Calculated properties

| compound | space group | system | functional | remark | result |
|---|---|---|---|---|---|
| monoclinic HfBaSb$_{2}$O$_{8}$ | C2/m | -1.5% biaxial strain in the (001) plane | DFT-HSE06 | - | V/N 17.2 A^3/atom |
| BaAuP | I-4m2 | - | PET-OMat-S (machine-learned potential) | - | C44 21.62 GPa; Poisson's ratio (Hill) 0.289; polycrystalline P-wave velocity 3.339 km/s; polycrystalline transverse sound velocity 1.818 km/s; θ$_{D}$ from elastic constants 202.4 K |
| Rb2AgYF6 | Fm-3m | - | DFT-PBEsol | - | photon energy at which the absorption coefficient reaches 10 μm⁻¹ 6.292 eV; optical reflectivity at a wavelength of 589 nm 5.000 %; n(589 nm) 1.576; extinction coefficient k at 589 nm 0.000; n(193 nm) 1.939; extinction coefficient k at 193 nm 0.219 |
| HfZr2S6 | P-3m1 | - | MACE-MPA-0 (machine-learned potential) | - | C44 28.64 GPa; Poisson's ratio (Hill) 0.219; polycrystalline P-wave velocity 5.409 km/s; polycrystalline transverse sound velocity 3.245 km/s; θ$_{D}$ from elastic constants 404.6 K |
| tetragonal LaNaTl$_{2}$F$_{6}$ | I4/m | - | DFT (LDA) | - | theoretical minimum direct energy gap 3.793 eV |
| monoclinic Au$_{2}$La$_{3}$Si$_{4}$ | C2/m | - | HSEsol | - | theoretical electronic band gap 0.00 eV |
| TaNb6WC4 | P3m1 | -1% biaxial strain in the (0001) plane | DFT-r2SCAN | - | out-of-plane strain ε$_{⊥}$ for the (0001) orientation 0.579 % |
| C16H6Cl2N4 | P21/c | - | r2SCAN+D3(BJ) | doubtful | directionally averaged hole effective mass (harmonic mean) 3.172 m_0 |
| SrBi2HfO6 | R3 | - | DFT-r2SCAN | - | directionally averaged hole effective mass (harmonic mean) 3.071 m_0; optical transition energy (median) 6.612 eV |
| UFeS3 | Cmcm | +2.4% uniaxial strain along [001], other dimensions held | PBEsol+SOC | - | electronic density of states near the Fermi level (within about 0.2 eV) 1.435 states/eV per atom; max. atomic spin moment m$_{s}$ 1.543 Bohr magnetons; maximum magnitude of the site-projected orbital moment 1.892 Bohr magnetons |
| tetragonal ZnNi$_{2}$Sc | P4/mmm | - | DFT-PBEsol | - | bulk elastic modulus 138 GPa |
| C24F16N2 | P21/c | - | SevenNet-l3i5+D3(BJ) (machine-learned potential) | - | ΔE$_{f}$ -0.65 eV/atom |
| Al5As3Se3 | Pmm2 | at 0.5 GPa | DFT-HSE06 | - | theoretical minimum direct energy gap 2.089 eV; directionally averaged hole effective mass (harmonic mean) 0.941 m_0 |
| ordered Rb1.5K0.5CuSb | Pm | -3.6% uniaxial strain along [100], other dimensions held | PET-OMAD-S (machine-learned potential) | - | E$_{strained}$ − E$_{unstrained}$ 4.035 meV/atom; uniaxial stress (tension positive) -1.073 GPa |
| cubic TiGe | P2$_{1}$3 | - | DFT-r2SCAN | - | V/N 16.3 A^3/atom |
| L21 AlCo$_{2}$Ta | - | -1% biaxial strain in the (001) plane | PET-OMat-S (machine-learned potential) | - | E$_{strained}$ − E$_{unstrained}$ 2.171 meV/atom; half-trace of the in-plane stress tensor (compression negative) -2.341 GPa |